| Formula | Space group | System | Method | Remark | Result |
|---|---|---|---|---|---|
| In$_{3}$GaPSb$_{3}$(010) | Cm | slab thickness = 11.1 Å | r²SCAN+SOC | doubtful: it includes the strain energy of another functional's geometry | surface formation energy 0.48 J/m² |
| TaNbMoAl$_{9}$ | Fmm2 | neutral vacancy on the aluminum sublattice (next to 8 Al, 2 Mo and 2 Ta), 36 atoms/cell | r²SCAN | - | mean outward relaxation of the nearest neighbours around the defect -0.052 angstrom; max. displacement of host atoms 0.189 angstrom |
| Ca2Zn3Ga4Sn | P-4m2 | neutral Ga vacancy (site 2 of 3), 30-atom cell | HSE06 | - | near-Fermi-level density of states (DOS, window half-width ≈ 0.4 eV) 0.236 states/eV per atom |
| UOSe | P4/nmm | neutral vacancy on the selenium sublattice, 24 atoms/cell | HSE06 | - | total magnetic moment per cell 18 Bohr magnetons; maximum site-projected spin moment 1.800 Bohr magnetons |
| In$_{3}$WO$_{3}$F$_{3}$ | R3 | - | PBEsol | - | cell volume per atom 17.0 Å3/atom |
| Ga$_{2}$AsSb | C2/m | - | PBEsol | - | cell volume per atom 20.9 Å3/atom |
| RuNi4 | I4/m | (110) surface, 4.0 Å film | r²SCAN+rVV10 | - | near-Fermi-level density of states (DOS, window half-width ≈ 0.2 eV) 1.887 states/eV per atom |
| DyNiIn$_{2}$(001) | Cmcm | slab thickness = 3.7 Å | r²SCAN+SOC | doubtful: it includes the strain energy of another functional's geometry | surface formation energy 1.27 J/m² |
| NbMoSe$_{4}$ | - | neutral vacancy on the selenium sublattice (next to 2 Mo and 1 Nb) in a sheet, 36 atoms/cell | optB88-vdW | - | near-Fermi-level density of states (DOS, window half-width ≈ 0.4 eV) 0.487 states/eV per atom |
| Pb$_{4}$SnS$_{2}$Se$_{3}$ | R$\bar{3}$m | - | SevenNet-0 (machine-learned potential) | without LO-TO splitting | maximum zone-center phonon frequency (no LO-TO splitting) 197 1/cm |
| CaLaSi$_{2}$(001) | Cmcm | slab thickness = 6.6 Å | PBEsol | - | surface formation energy 1.06 J/m² |
| RbTi$_{5}$Se$_{8}$ | C2/m | neutral vacancy on the selenium sublattice (site 3 of 4), vs. pure elements, 28 atoms/cell | PBEsol | doubtful: it relaxed to a cell whose proportions differ from the given one's by over 8% | defect formation enthalpy ΔH$_{f}$ 3.47 eV |
| Na2Li2PbSb2 | - | (10-11) film, about 8 Å thick (on the ordered crystal's own axes), with In for the outermost Li | WC | - | conduction band minimum below the vacuum level 3.49 eV |
| ZnInGa | C2/m | (001) surface, 6.0 Å film | HSE03+SOC | - | E$_{vac}$ − E$_{F}$ 4.20 eV |
| Ag$_{2}$In | I4$_{1}$/amd | - | r²SCAN | - | unit-cell edge length a 4.215 angstrom; unit-cell edge length c 25.57 angstrom; theoretical density 9.668 g/cm3; average nearest-neighbor distance ⟨d$_{NN}$⟩ 2.950 angstrom; minimum nearest-neighbour distance 2.936 angstrom |
| MgW$_{4}$Ir$_{5}$(110) | P4/mmm | slab thickness = 7.9 Å | HISS | - | near-Fermi-level density of states (DOS, window half-width ≈ 0.2 eV) 0.577 states/eV per atom |
| SnMoSe3Te | Pm | sheet, 1 layer | r²SCAN | doubtful: it includes the strain energy of another functional's geometry | enthalpy of formation -0.20 eV atom⁻¹ |
| Cu5Si2S7 | P1 | Ni substituting for Cu (site 3 of 3), 1 in 10 | PET-OMat-S (machine-learned potential) | - | substitutional energy 0.33 eV |
| Mg$_{5}$Ag$_{4}$Zn | P4/mmm | neutral vacancy on the zinc sublattice, 40 atoms/cell | PBEsol | - | near-Fermi-level density of states (DOS, window half-width ≈ 0.4 eV) 0.288 states/eV per atom |
| Cd$_{2}$Hg$_{2}$Mg$_{3}$Zn$_{3}$Se$_{10}$ | Pm | - | r²SCAN | doubtful: it includes the strain energy of another functional's geometry | alloy formation enthalpy from the R3m parent compounds CdHgZn$_{3}$Se$_{5}$ and CdHgMg$_{3}$Se$_{5}$ 5.140 meV per atom |
| YZn$_{2}$Ge$_{2}$(110) | Cmcm | slab thickness = 7.8 Å | HSE06 | - | E$_{vac}$ − E$_{F}$ 4.18 eV |
| Sc3In3Ga2N8 | C2/m | S substituting for N (site 5 of 5), 1 in 24 | PBEsol | - | substitutional energy 1.07 eV |
| Sr$_{2}$NH(11$\bar{2}$0) | R$\bar{3}$m | slab thickness = 13.2 Å | r²SCAN+rVV10 | - | conduction band minimum below the vacuum level 1.40 eV |
| Ti$_{2}$O$_{3}$ | - | film, in (11$\bar{2}$0) orientation,, film thickness ~8 Å | HSE06 | doubtful | computed direct band gap 0.497 eV |